Simulation summary

IrCoSr3O6 [C2/c] by r2SCAN+U -> elastic constant (C46) -7.3 GPa
InMg3Ba2Ge4 [P-4m2] by DFT-r2SCAN -> reflectance (450 nm) 56 %, reflectance (550 nm) 46 %, reflectance (633 nm) 44 %, reflectance (650 nm) 43 %
Bi2La6Te3S [C2/m] by r2SCAN+rVV10 -> formation energy -1.75 eV/atom
Ag4Mg8Y [I4/mmm] by DFT-r2SCAN -> colour CIELAB (L*) 83, colour CIELAB (a*) 5, colour CIELAB (b*) 0.00, colour CIELAB (C*) 5
BeKH3 [P2_1/c] by DFT-r2SCAN -> electrons per atom (filled shells, K 3p) 6.0, band centre from the valence band top (filled shells, K 3p) -12.37 eV, electrons per atom (filled shells, H 1s) 1.1, band centre from the valence band top (filled shells, H 1s) -1.77 eV
AlK2RbF6 [P2_1/c] by DFT-r2SCAN -> nearest neighbours (Al–F) 1.82 Å, nearest neighbours (K–F) 2.62 Å, nearest neighbours (Rb–F) 2.67 Å
rhombohedral Co17Y2 by DFT-r2SCAN -> plasma frequency 3.71 eV, rms Fermi velocity 2.69 ×10⁵ m/s, resistivity times mean free path 15.5 ×10⁻¹⁶ Ω m², lowest plasma frequency 3.61 eV, highest plasma frequency 3.90 eV, resistivity times mean free path along best axis 14.3 ×10⁻¹⁶ Ω m²
Ba2CuAu3Sb4 [P-4m2] by r2SCAN+rVV10 -> colour CIELAB (L*) 74, colour CIELAB (a*) -2, colour CIELAB (b*) -2, colour CIELAB (C*) 3
Y2Ge9 [Pmmn] by DFT-r2SCAN -> volume 20.7 Å³/atom
Ag2SbO4 [P4_122] by DFT-r2SCAN -> electrons per atom (filled shells, O 2p) 5.0, band centre from the valence band top (filled shells, O 2p) -3.67 eV
Zn13Mg [Fm-3c] by DFT-r2SCAN -> permittivity at 633 nm (ε1) -28, permittivity at 633 nm (ε2) 55
HfSnF6 [Fm-3m] by DFT-r2SCAN -> mean Bader basin volume (Hf) 9.8 Å³, mean Bader basin volume (Sn) 20.7 Å³, mean Bader basin volume (F) 17.7 Å³
AlCo2ScY [Imm2] by DFT-r2SCAN -> quadrupole coupling size (Al) 10.8 MHz, highest NQR line (Al) 2.99 MHz
InRh5Y4 [P4/mmm] by DFT-r2SCAN -> reflectance (450 nm) 33 %, reflectance (550 nm) 45 %, reflectance (633 nm) 52 %, reflectance (650 nm) 53 %
ScBe3As3 [R-3] by DFT-r2SCAN -> formation energy -0.61 eV/atom
FeLaC2 [Cc] by DFT-r2SCAN -> elastic constant (C44) 80.3 GPa, elastic constant (C55) 72.8 GPa, elastic constant (C66) 74.3 GPa, elastic constant (C15) 2.5 GPa, elastic constant (C25) 6.0 GPa, elastic constant (C35) -3.2 GPa